Formula; Symmetry; Theory; Work function φ [eV]
Mn8CuAl3B8(22-1) slab; P2/m; DFT (r2SCAN); 4.8